When an atomically thin sheet of monoclinic Bi3SbTe6 (Cm) (2-layer slab) is calculated with r²SCAN+D3(BJ) (remark: doubtful), the ionization energy is 5.13 eV.